Calculations on Ag<sub>2</sub>MnGeSe<sub>4</sub> (space group I-42m) with PBEsol (remark: not the ground state) yield a magnetic moment of 0.62 Bohr magnetons per atom.